Computed values

Within DFT-PBE, Ag3Au5 in I4/mmm (+2% biaxial strain in the (110) plane, other dimensions held) is found to have an energy relative to the unstrained cell of 12.40 meV/atom and a mean in-plane stress, positive in tension of 5.157 GPa.
Within CHGNet 0.3.0 (machine-learned potential), Cr3Si-type trimolybdenum silicide (-3% equibiaxial strain in (110)) is found to have an energy relative to the unstrained cell of 25.60 meV/atom and a mean in-plane stress, positive in tension of -9.787 GPa.
In6AsSb5 in P3m1 (+1% equibiaxial strain in (0001)) was studied in DFT-PBEsol, where its energy relative to the unstrained cell equals 1.869 meV/atom and its mean in-plane stress, positive in tension equals 0.852 GPa.
Within PET-OMat-S (machine-learned potential), Mn3Fe2RuAs3 in Amm2 (+1.6% uniaxial strain along [100], other dimensions held) is found to have an energy relative to the unstrained cell of 2.287 meV/atom and a uniaxial stress, positive in tension of 3.285 GPa.
rhombohedral SbI3 in R-3 (+3% biaxial strain in the (0001) plane, other dimensions held) was studied in PBE+D3(BJ), where its energy relative to the unstrained cell equals 6.755 meV/atom and its mean in-plane stress, positive in tension equals 0.826 GPa.
SnGeSi4O12 in C2 (-2% equibiaxial strain in (001)) was studied in rigid-ion Morse (force field), where its energy relative to the unstrained cell equals 2.810 meV/atom and its mean in-plane stress, positive in tension equals -1.598 GPa.
Within DFT (LDA), SnGeSi2O8 in C2 ((001)-plane biaxial strain: +3%, cell clamped out of plane) (remark: doubtful: it includes the strain energy of another functional's geometry) is found to have an energy relative to the unstrained cell of 16.62 meV/atom.
Within PET-OMat-S (machine-learned potential), KBe2BO3F2 in R32 (+0.8% uniaxial strain along [11-20]) is found to have an energy relative to the unstrained cell of 0.435 meV/atom and a uniaxial stress, positive in tension of 1.454 GPa.
HfZrGe2O8 in P422 (-1.2% biaxial strain in the (001) plane) was studied in DFT-PBEsol, where its energy relative to the unstrained cell equals 4.577 meV/atom and its mean in-plane stress, positive in tension equals -5.720 GPa.
A sheet of GeTe (-1% biaxial strain in its plane) was studied in PET-MAD-S 1.6 (machine-learned potential), where its energy relative to the unstrained cell equals 1.273 meV/atom and its mean in-plane stress, positive in tension equals -0.434 N/m.
Ru2P (diruthenium phosphide) in Pnma (+1% equibiaxial strain in (001)) was studied in SevenNet-l3i5 (machine-learned potential), where its energy relative to the unstrained cell equals 0.992 meV/atom and its mean in-plane stress, positive in tension equals 1.181 GPa.
Within DFT-PBEsol, GeSc2Te4 in I-4m2 (+1.6% equibiaxial strain in (001)) is found to have an energy relative to the unstrained cell of 6.237 meV/atom and a mean in-plane stress, positive in tension of 2.135 GPa.
InGa2P3 in I-4m2 ([100], [001] shear strain component = +4.5%) was studied in MACE-MPA-0 (machine-learned potential), where its energy relative to the unstrained cell equals 6.702 meV/atom and its shear stress equals 2.095 GPa.
MgCdCu2O4 in Pm ([010], [100] shear strain component = +2.4%) was studied in DFT-PBEsol (remark: doubtful: the cell may not be fully relaxed), where its energy relative to the unstrained cell equals 0.434 meV/atom.
Within DFT-PBE, ordered Cd0.5Hg0.5S in P3m1 (+2% uniaxial deformation along [0001], cell otherwise fixed) is found to have an energy relative to the unstrained cell of 2.755 meV/atom and a uniaxial stress, positive in tension of 1.659 GPa.
SnSeN2S in I-4m2 ([110] axis strained uniaxially by +1%) was studied in WC, where its energy relative to the unstrained cell equals 0.378 meV/atom and its uniaxial stress, positive in tension equals 0.940 GPa.
ZrS2 (zirconium disulphide) in P21/c (+1.2% equibiaxial strain in (001)) was studied in MACE-MPA-0+D3(BJ) (machine-learned potential), where its energy relative to the unstrained cell equals 2.697 meV/atom and its mean in-plane stress, positive in tension equals 1.835 GPa.
monoclinic zirconium oxide ([100] axis strained uniaxially by +1.2%) was studied in rigid-ion Morse (force field), where its energy relative to the unstrained cell equals 1.341 meV/atom and its uniaxial stress, positive in tension equals 3.054 GPa.
Within MACE-MPA-0 (machine-learned potential), PdNi7Si8 in Cm ((001)-plane biaxial strain: -3%, cell clamped out of plane) is found to have an energy relative to the unstrained cell of 29.23 meV/atom and a mean in-plane stress, positive in tension of -13.72 GPa.
ordered Ga0.5Al0.5Bi in P3m1 ((0001)-plane biaxial strain: +3%, cell clamped out of plane) was studied in PET-OMAD-S (machine-learned potential), where its energy relative to the unstrained cell equals 16.58 meV/atom and its mean in-plane stress, positive in tension equals 2.571 GPa.
Within rigid-ion Morse (force field), Zr2SiGeO8 in Pmmm (-0.5% equibiaxial strain in (010)) is found to have an energy relative to the unstrained cell of 1.162 meV/atom and a mean in-plane stress, positive in tension of -3.434 GPa.
MgZnSSe in P3m1 (+1% equibiaxial strain in (0001)) was studied in DFT-r2SCAN, where its energy relative to the unstrained cell equals 1.455 meV/atom and its mean in-plane stress, positive in tension equals 1.074 GPa.
Within rigid-ion Morse (force field), Si2GeO6 in C222 ([100] axis strained uniaxially by -1%) is found to have an energy relative to the unstrained cell of 0.557 meV/atom and a uniaxial stress, positive in tension of -1.194 GPa.
Within DFT-PBEsol, ordered Ga0.75Al0.25As in P3m1 ([0001] axis strained uniaxially by +3.6%) is found to have an energy relative to the unstrained cell of 12.26 meV/atom and a uniaxial stress, positive in tension of 4.713 GPa.